Calculated properties

ωB97M-V/C-PCM//B3LYP-D4 predicts that Si–O scission by HF2⁻(aq) in the Si(OH)3-OGe(OH)3 cluster representing the oxide of SiGe (3 further explicit waters, etchant at 1 mol/L, associative path) (remark: this method missed its lab check) has a relative Gibbs energy of the pre-reactive complex (25 °C, separated reactants as zero) of 5.8 kJ mol⁻¹, a Gibbs free energy of the first transition state (Si-F bond formation and H transfer) relative to the separated reactants at 25 °C of 42.3 kJ mol⁻¹, a Gibbs free energy at 25 °C of adduct intermediate Int1 referenced to the infinitely separated reactants of 13.9 kJ mol⁻¹, a Gibbs free energy of the second transition state (H transfer) relative to the separated reactants at 25 °C of 30.6 kJ mol⁻¹, a Gibbs free energy of the second intermediate (adduct) relative to the separated reactants at 25 °C of 25.0 kJ mol⁻¹ and a Gibbs energy ΔG of the Si–O bond-breaking transition state TS3 at 25 °C referenced to infinitely separated reactants of 29.9 kJ mol⁻¹.